TaTl2RbSe4 (I-42m, tetragonal)
functional: r²SCAN
absorption edge at α = 10 μm⁻¹: 2.944 eV
spectral reflectance at 589 nm: 22.97 %
optical constant n at 589 nm: 2.841
extinction coefficient at 589 nm: 0.000
optical constant n at 193 nm: 1.504
extinction coefficient at 193 nm: 1.788

ordered Sn0.375Ge0.0625Si0.5625 (Cm, monoclinic), phosphorus substituting for silicon (PSi) (site 8 of 9), 1 in 27
functional: r²SCAN
a: 7.201 Å
cell length b: 4.156 Å
lattice parameter c: 27.27 Å
⟨d⟩ from the doped site to its 4 NNs: 2.474 Å
ΔV/V (per-atom volumes): -0.295 %

fergusonite-type europium orthotantalate, neutral tantalum vacancy defect (VTa), 24-atom cell
functional: r²SCAN
DOS near E_F (about ±0.4 eV): 0.494 states/eV per atom
electron spin polarization in an energy window around E_F: 96.92 %
total magnetization of the cell: 19 μB
largest local spin magnetic moment μ_spin: 5.796 μB

BiRhCa (Pnma, orthorhombic), (110) surface plane, 7.9 Å film
functional: r²SCAN
nearest-neighbor distance averaged over all atoms: 2.741 Å
film thickness t from the outermost nuclear positions: 7.632 Å
minimum interatomic distance: 2.591 Å